At the PBEsol level, Mo2F5 in C2/c, monoclinic (remark: not the ground state) shows an average Mo-site bond length (first coordination sphere) of 2.060 Å.